According to rev-vdW-DF2 on r²SCAN+rVV10 geometries, one triplet O2 molecule in amorphous carbon hydrogenated to 36 at.% H (model composition C96H54) (at one cell's bottleneck, in a ring of 21 C atoms, centred 1.44 Å from the nearest atom of the undisturbed glass, closest contact O to H 1.94 Å) (remark: not checked against measurements; the glass is a bond-switching model; the search can miss sites where the gas takes an electron or reacts; another electronic state may be lower) has an activation energy for diffusion, from the most stable site to the top of the easiest path through the glass of 1.40 eV.
According to PBE0-D3(BJ) on r²SCAN+rVV10 geometries, one H2 molecule in a-TiSi2O6 (at one cell's bottleneck, in a ring of 2 Ti, 4 Si and 6 O atoms, centred 1.94 Å from the nearest atom of the undisturbed glass, closest contact H to O 2.26 Å) (remark: not checked against measurements; a learned potential made the glass; counted from a lower form of the glass) has an activation energy for diffusion, from the most stable site to the top of the easiest path through the glass of 0.45 eV.
According to rev-vdW-DF2 on r²SCAN+rVV10 geometries, one NO molecule in OSG network (SiCOH) of composition Si30C10O55H30 with a third as many CH3 groups as silicon atoms (at one cell's bottleneck, centred 1.45 Å from the nearest atom of the undisturbed glass, closest contact N to H 2.37 Å) (remark: not checked against measurements; the glass is a bond-switching model; the search can miss sites where the gas takes an electron or reacts; a lower site may be missing) has an activation energy for diffusion, from the most stable site to the top of the easiest path through the glass of 0.80 eV.
According to r²SCAN+rVV10, one Ne atom in a-HfO2 (remark: not checked against measurements; a learned potential made the glass; in some cells the gas only turns or shifts at the saddle, or a lower path may be missing, or a structure isn't fully relaxed) has a median diffusion barrier over 5 cells (highest point on the lowest-barrier path through the glass, relative to the lowest-energy site) of 2.14 eV and a ZPE-corrected Ea for diffusion (energy maximum on the lowest-barrier route through the amorphous solid, relative to the deepest site, median of 5 cells) of 2.15 eV.
At the r²SCAN on r²SCAN+rVV10 geometries level, one CH4 molecule in amorphous SiBCN with 8 at.% H (Si28B24N54C8H10 model) (at one cell's bottleneck, in a ring of 8 Si, 3 B and 11 N atoms, centred 1.61 Å from the nearest atom of the undisturbed glass, closest contact H to H 1.89 Å) (remark: not checked against measurements; the glass is a bond-switching model; for the intact gas, which may also react with the glass; counted from a lower form of the glass) shows an activation energy for diffusion, from the most stable site to the top of the easiest path through the glass of 2.25 eV.
According to rev-vdW-DF2 on r²SCAN+rVV10 geometries, one triplet O2 molecule in a-Al2SiO5 (at one cell's bottleneck, in a ring of 3 Al, 4 Si and 7 O atoms, centred 1.56 Å from the nearest atom of the undisturbed glass, closest contact O to O 2.28 Å) (remark: not checked against measurements; a learned potential made the glass; bonds of the glass change; the search can miss sites where the gas takes an electron or reacts; counted from a lower form of the glass) has an activation energy for diffusion, from the most stable site to the top of the easiest path through the glass of 2.33 eV.
At the r²SCAN on r²SCAN+rVV10 geometries level, one Ar atom in a-Si2N2O (remark: not checked against measurements; a learned potential made the glass; in some cells counted from a lower form of the glass) shows a median diffusion barrier over 5 cells (highest point on the lowest-barrier path through the glass, relative to the lowest-energy site) of 4.33 eV.
At the r²SCAN+rVV10 level, one HCl molecule in amorphous hydrogenated silicon carbonitride (a-SiCN:H) containing 21 at.% hydrogen (Si46N32C26H28 model) (at one cell's bottleneck, in a ring of 11 Si, 5 C and 6 N atoms, centred 1.77 Å from the nearest atom of the undisturbed glass, closest contact H to H 1.42 Å) (remark: not checked against measurements; the glass is a bond-switching model; for the intact gas, which may also react with the glass; counted from a lower form of the glass) shows an activation energy for diffusion, from the most stable site to the top of the easiest path through the glass of 1.48 eV.
At the r²SCAN on r²SCAN+rVV10 geometries level, one CO molecule in a-Si4O5N2 (at one cell's bottleneck, in a ring of 6 Si, 1 N and 5 O atoms, centred 1.98 Å from the nearest atom of the undisturbed glass, closest contact C to O 2.39 Å) (remark: not checked against measurements; a learned potential made the glass; for the intact gas, which may also react with the glass; a lower site may be missing) shows an activation energy for diffusion, from the most stable site to the top of the easiest path through the glass of 1.89 eV.
According to PBE0-D3(BJ) on r²SCAN+rVV10 geometries, one NH3 molecule in amorphous Si:H at 10 at.% H concentration (cell composition H12Si108) (at one cell's bottleneck, in a ring of 12 Si atoms, centred 2.25 Å from the nearest atom of the undisturbed glass, closest contact H to H 1.79 Å) (remark: not checked against measurements; a learned potential made the glass; bonds of the glass change; for the intact gas, which may also react with the glass; another electronic state may be lower; a lower path may be missing; counted from a lower form of the glass) has an activation energy for diffusion, from the most stable site to the top of the easiest path through the glass of 4.00 eV.